freestanding (101)-oriented HfO2 thin film 8 cation layers thick, cut from the ferroelectric orthorhombic Pca2_1 phase, polar c axis, coverage of 3 HF per 36 Å² on each face
functional: PBEsol on r2SCAN+rVV10 geometries
remark: not checked against measurements
ΔE_bulk of the parent phase relative to the m-phase (P21/c): 60.0 meV per cation

freestanding (001)-oriented Hf0.5Zr0.5O2 thin film 6 cation layers thick, cut from the ferroelectric orthorhombic Pca2_1 phase, 1 O removed per 26 Å² on each side and 2 Cl added for each one removed, polar axis along [001], Hf and Zr on alternating planes, faces identified by the as-cut polarization
functional: PBEsol on r2SCAN+rVV10 geometries
remark: not checked against measurements
ΔE_bulk of the parent phase relative to the m-phase (P21/c): 55.8 meV per cation

freestanding (011)-oriented ZrO2 thin film 8 cation layers thick, cut from the ferroelectric orthorhombic Pca2_1 phase, polar axis [001], substitutions of 2 F for one O, 1 per side per 38 Å², surfaces named by the polarization before relaxation
functional: one-shot HSE06 on r2SCAN+rVV10 orbitals and geometries
remark: not checked against measurements
ΔE_bulk of the parent phase relative to the m-phase (P21/c): 62.4 meV per cation